Computed values

[DFT-r2SCAN] Sc3SiS2 [Immm, orthorhombic], +1% biaxial strain parallel to (001): average volume per atom = 19 Å³ per atom
[PET-OMat-S (machine-learned potential)] Fe2TeSeS2 [Pm, monoclinic], pressure: 12 GPa: average volume per atom = 15 Å³ per atom